First-principles data

The reaction Sn* + 4 F* + Al(CH3)3(g) → Sn vacancy + SnF3(CH3)(g) + AlF(CH3)2(g) at a top Sn atom (originally bonded to 6 F) on (001) SnF4 surface (1.65 nm² cell) was studied in RPBE//r2SCAN+rVV10 (remark: r2SCAN+rVV10 missed its lab check on which materials etch), where its ΔE_overall per atom removed equals -0.33 eV.
Within LAK with a full core hole on r2SCAN geometries, the mean spectrum of 8 random O atoms in amorphous 1:3:2 indium-gallium-zinc oxide (defect-free, quenched sample 4, 1 eV broadening, energy scale calibrated to ZnO's measured peak) (remark: not checked against measurements; a learned potential made the glass) is found to have a maximum cross section σ_max of the sole O K-edge absorption peak of 0.93 Mb.
the reaction Ir(MeCp)(cod)* → Ir(cyclo[CCH2CH2CHCHCH2CH2CH])(MeCp)* + H* on Ir(111) precovered with 1.2 (MeCp) per nm² (1.61 nm² cell, cod: 1,5-cyclooctadiene) was studied in harmonic transition-state theory on r2SCAN+rVV10//rev-vdW-DF2 (remark: the same calculation in rev-vdW-DF2 missed its lab check on clean surfaces' barriers; the barrier may be too high, as the path starts above the reactants' lowest state; any barrier to entering the layer is left out; may be too fast, as any rise to the separated fragments isn't counted), where its log10 γ (reaction probability per gas-phase collision with the surface, no blocking by the layer, 300 °C) equals 0.0.
Within CCSD(T)//ωB97X-D3(BJ), the gas-phase dissociative ionization e⁻ + butyrolactone → C4H5O2 (SMILES O=C1[CH]CCO1) + H⁺ + 2 e⁻ (parent molecule: γ-butyrolactone) is found to have a thermochemical threshold at 0 K of 17.65 eV.
Within RPBE//r2SCAN+rVV10, Br/RuAl(110) with 4.0 Br atoms nm⁻² adsorbed on the originally clean surface (1.00 nm² cell) (remark: r2SCAN+rVV10 missed its lab check on level shifts; r2SCAN+rVV10's magnetism here may be an artefact) is found to have an E_vac − E_F of 4.63 eV and a Δφ vs. the unmodified surface of 0.05 eV.
The O_i–Mg_Zn complex in IGZO (InGaZnO4) [P2/m, No. 10] (Ga and Zn ordered in rows, charge +2, atom: In with 6 O at 2.06 to 2.37 Å, 2.3 Å from the defect) was studied in HSE06 ΔSCF on r2SCAN geometries (remark: such values missed their lab check, which had only other elements), where its In 3d BE shift referenced to the same crystallographic site in the pristine host equals 0.93 eV and its In 3d XPS chemical shift vs. the mean of all indium sites in the defect-free crystal equals 0.90 eV.
the Zn(OH)⁺ + OH + 2e⁻ channel in electron ionization of gas-phase Zn(OH)2 was studied in r2SCAN-D4//ωB97X-D3(BJ) (remark: not checked against measurements), where its thermochemical threshold at 0 K equals 12.95 eV.
Within r2SCAN on HSE06 geometries, the point defect Co_Ga in beta-gallium oxide (charge -1, spin 3/2, on the Ga site with 6 O at a mean 2.00 Å, about Cs symmetry, nucleus: Ga with 4 O at 1.84 Å, 3.44 Å from the atom with the most spin, mean of 2 alike) is found to have an e²qQ/h for ⁶⁹Ga of -15.3 MHz and a site spin magnetisation (Voronoi-cell integration) of 0.002 electrons.
The band of the symmetric Si-H stretch of SiH3 bonded to Ge (one mode per cell) at the reacting site before the step SiH3* → SiH* + H2(g) (at two bonded surface atoms (Ge-SiH3 and Ge-H)) on Ge(110) covered with hydrogen except at the reacting site (1.4 nm² cell) was studied in GGA-PBEsol, where its ⟨d⟩ of the stretching bonds equals 1.501 Å.
Within r2SCAN-D4//ωB97X-D3(BJ), the gas-phase dissociation InH2(OiPr) → InH2 + OiPr (remark: not checked against measurements) is found to have a bond dissociation energy (BDE) at 0 K of 3.20 eV.
Within DD-r2SCAN, the H_i–V_Si complex in silicon-I (net spin 1 μB at charge 0 and 2 μB at charge -1) (remark: the spin is unsure; such values missed their lab check) is found to have an E_em^vert (e⁻ capture, initial q = 0) of 0.19 eV, a vertical optical ionization energy, electron to the conduction band, initial charge state -1 of 0.59 eV, an E_em for hole capture at q = -1 (vertical, if radiative) of 0.56 eV and a vertical absorption energy for exciting a valence band electron to the defect at charge 0 of 0.96 eV.
CH3CH2C(C)(O)CHCHC(ads) on Rh(211) was studied in r2SCAN+rVV10//rev-vdW-DF2 (remark: the same calculation in rev-vdW-DF2 missed its lab check; the slab's lower magnetic state isn't used), where its formation energy referenced to gas-phase CH4, H2O and H2 equals 6.55 eV.
Ni on Al's site in alpha-Al2O3 [R-3c] (in its lowest form at each charge) was studied in HSE (remark: not checked against measurements), where its lowest principal value of the force dipole tensor at defect charge q = +1, Fermi level at the top of the valence band (positive when it dilates the crystal) equals -3.3 eV, its intermediate principal value of the force dipole tensor (elastic dipole, positive for dilation of the crystal) in the +1 charge state, E_F at the valence band top equals -3.3 eV and its P_1 in the +1 charge state for E_F = E_v (elastic dipole principal values ordered P_1 ≥ P_2 ≥ P_3, positive for dilatation of the crystal) equals 4.7 eV.
MoTe2 (2H polytype, P63/mmc) containing 4.1×10²⁰ Nb atoms per cm³ on 3.12% of its Mo lattice sites (bulk layered crystal, periodic array of neutral dopants, at the undoped r2SCAN+rVV10 lattice, no spin-orbit coupling) was studied in r2SCAN on r2SCAN+rVV10 geometries (remark: not checked against measurements), where its number of delocalised holes introduced per dopant equals 1.
Within RPBE ΔSCF on r2SCAN+rVV10 geometries, a Hf atom (bonded to 4 Br, and to 4 Ru of the surface) of intact adsorbed HfBr4 on bare Ru(0001) (coverage 0.99 per nm²) (remark: its lab check passed, but had no case like this; its calibration, in a metal, may not carry over; less sure for a transition metal in a compound) is found to have a Hf 4f7/2 core-level binding energy relative to E_F (calibrated against one experimental peak) of 15.19 eV.
gaseous InFCl (name: chlorofluoroindium) was studied in binary-encounter-Bethe (BEB) theory on Hartree-Fock orbitals with an ωB97M-V threshold (remark: not checked against measurements), where its total cross section for ionization by electron impact at 70 eV equals 7.57 Å², its total cross section for ionization by electron impact at 100 eV equals 7.60 Å², its total cross section for ionization by electron impact at 200 eV equals 6.43 Å², its total cross section for ionization by electron impact at 500 eV equals 4.05 Å² and its total cross section for ionization by electron impact at 1000 eV equals 2.54 Å².
Within rev-vdW-DF2, O in place of one Ti atom 2.2 Å below the TiN(100) surface (O relaxes off the site) (remark: this method missed its lab check on pure metals; run without spin, though it may be magnetic) is found to have a substitution energy ΔE_sub (O reservoir: H2O gas minus H2, Ti reservoir: solid Ti) of 5.35 eV.
The reaction Si-C + NH3 → Si-NH2 + H-C of one molecule with one Si-C bond in non-crystalline SiCN hydrogenated to 39 at.% H (cell formula Si36N22C28H54) (at one 1.89 Å bond picked for a low product, with the attacked Si bonded to 1 H, 1 N and 2 C, and the leaving C to 1 H and 3 Si at angles of 90°, 110° and 146° to the bond) was studied in r2SCAN+rVV10 (remark: the glass is a bond-switching model; rough, as the saddle's unstable mode wasn't resolved), where its zero-point vibrational energy (ZPVE) correction to the saddle-point energy relative to the free molecule and the gas-free glass equals 0.10 eV.
The point defect B_i in β-silicon nitride [P6_3/m, No. 176] (charge +1, no free-carrier scattering, 1e20 defects/cm³, averaged over directions) was studied in r2SCAN + T-matrix and Boltzmann transport (remark: this method missed its lab check on dopants that give free carriers; the defect's scattering is probably a little low; this method makes the pure crystal's conductivity far too high; a defect's relative effect may be much too large), where its κ_L reduction at room temperature equals 47 %.
InAgLi2 [F-43m, No. 216] was studied in r²SCAN (remark: not checked against measurements), where its square of the Drude plasma energy, (ħω_p)² equals 56.7 eV².
Interstitial P in β-MoSi2 [P6222] was studied in r²SCAN (remark: may be far off, from a poor partition), where its net atomic charge of P from Bader analysis, defect charge state -1 equals -1.80 e.
Within PBEsol + a Boltzmann size-effect model, C15 Mo2Zr (averaged over orientations, single crystal with fully diffuse surfaces) (remark: not checked against measurements; its bulk resistivity comes from a calculation that missed its lab check) is found to have a resistivity of a 5 nm wide square wire at 295 K of 34.8 μΩ cm, a resistivity of a 10 nm wide square wire at 295 K of 23.5 μΩ cm, a resistivity of a 20 nm wide square wire at 295 K of 17.8 μΩ cm and a resistivity of a 50 nm wide square wire at 295 K of 14.5 μΩ cm.
Zn-site-doped ZnO (P63mc, [Sb]/([Sb]+[Zn]) = 6.25%, N_Sb = 2.6×10²¹ cm⁻³) (periodic array of neutral dopants, at the undoped r2SCAN lattice, site symmetry 1, no spin-orbit coupling) was studied in TASK on r2SCAN geometries (remark: not checked against measurements; another form is close in energy, and other methods may prefer it; its carriers are neither clearly free nor bound; the conduction band edge is ill-defined), where its shift of the lowest split CBM level upon doping equals -2.395 eV, its unfolded spectral weight of the lowest component of the split conduction band minimum equals 10 %, its conduction band edge shift ΔE_c on doping (second-lowest split level) equals 0.537 eV and its spectral weight of the second-lowest level formed by splitting of the conduction band edge E_c equals 71 %.
The 12 O atoms (those within 4 Å of the defect) at an O vacancy holding one H (charge +1; as H on metal; the missing O was bonded to 3 In; nearest metals In at 1.9 Å, In at 2.3 Å, In at 2.4 Å, In at 3.4 Å and In at 4.0 Å) in In2O3 in the amorphous phase was studied in r²SCAN (remark: not checked against measurements; a learned potential made the glass; without the cell's charged background, about 0.2 eV higher per unit of positive charge), where its mean O 1s binding energy shift in the initial-state approximation, relative to the same atoms without the defect equals 0.17 eV.
Within ωB97M-V/C-PCM//B3LYP-D4, the aqueous cleavage of the Si-C bond of Si(CH3)3-CH3 (a cluster model of a low-k organosilicate) by OH⁻ (3 further explicit waters, etchant at 1 mol/L, direct path with no adduct) (remark: this method missed its lab check; B3LYP-D4 and ωB97M-V disagree, so the saddle may be misplaced) is found to have an effective activation Gibbs energy at 25 °C (maximum rise above the lowest preceding minimum, reactants included) of 172.7 kJ/mol and a base-10 logarithm of the per-bond Eyring rate in s⁻¹ at 25 °C and an etchant concentration of 1 mol L⁻¹ of -17.5.
the gas-phase reaction Zr(NMe2)3(NEtMe) → Zr(NMe2)3 + NEtMe was studied in a collision-limit estimate on ωB97M(2)//PBE0-D3(BJ) (remark: not checked against measurements), where its upper limit of log10 k∞ (k∞ in s⁻¹) at 200 °C equals -21.5, its upper limit of log10 k∞ (k∞ in s⁻¹) at 300 °C equals -14.3 and its upper limit of log10 k∞ (k∞ in s⁻¹) at 400 °C equals -9.2.
the gas-phase reaction cyclo[C(CH3)(SiI3)CHCHCHCH] → cyclo[C(CH2)CHCHCHCH] + SiHI3 was studied in ωB97M-V//PBE0-D3(BJ) (remark: not checked against measurements), where its reaction enthalpy at 298 K equals 142.6 kJ/mol.
An In atom (bonded to 6 O; 2.30 Å from the defect) at interstitial H (charge -1; as a hydroxyl; nearest metals In at 2.3 Å, Zn at 2.4 Å, Zn at 2.6 Å, In at 2.7 Å and Zn at 2.7 Å) in a-InZnO (In:Zn = 1:3) was studied in HSE06 on r2SCAN geometries (remark: such values missed their lab check, which had only other elements; a learned potential made the glass; it may ionize in a larger cell; metals trap two of the electrons, and in HSE06 such forms are almost never as stable as charge +1), where its QCC C_Q for In-115 equals -89 MHz.
Within harmonic transition-state theory on rev-vdW-DF2, IrF5(ads) → IrF4(ads) + F(ads) on IrAl(110) with mixed Al/Ir termination (remark: this method missed its lab check on barriers) is found to have a log10(k_1/s⁻¹), forward step, T = 200 °C of 9.8, a log10(k_1/s⁻¹), forward step, T = 300 °C of 10.4, a log10(k_1/s⁻¹), forward step, T = 400 °C of 10.8 and a base-10 logarithm of the per-site reverse rate constant in s⁻¹ at 300 °C and unit coverages of -0.3.
δ-Pd2Al3 [P-3m1] was studied in RPBE (remark: not checked against measurements), where its spin-summed Fermi surface area equals 21.4 Å⁻², its average Fermi velocity equals 9.67 ×10⁵ m/s and its density of states at the Fermi level equals 0.249 states/(eV atom).
The V_Si–P_Si complex in hafnium silicate (HfSiO4) [I4_1/amd, No. 141] (in its lowest form at each charge) was studied in r²SCAN (remark: not checked against measurements), where its relaxation volume in charge state 0 equals 1.1 Å3.
Within transition-state theory on r2SCAN+rVV10 (no better than guessing on published processes), the initial uptake of bis(ethylcyclopentadienyl)ruthenium after the inhibitor 1,2-ethanedithiol (100 Pa; a layer with a one-molecule gap in each cell wherever it stays) on clean Ru(0001) vs. SiOCH modelled as methylated a-SiO2 with 2.8 Si-CH3/nm² and 1.4 OH/nm² (precursor at 10 Pa) (remark: this method missed its lab check on sticking probabilities; first steps on ideal surfaces, not a film's selectivity; one patch of a glass that a learned potential made; the slab may have a lower form; this approach missed its lab check on selectivity; uptake on Ru(0001) may be too high; uptake on SiOCH may be too high) is found to have a decadic logarithm of the uptake rate ratio r(Ru(0001))/r(SiOCH) at 250 °C of 18.6 and a decadic logarithm of the uptake rate ratio r(Ru(0001))/r(SiOCH) at 350 °C of 15.6.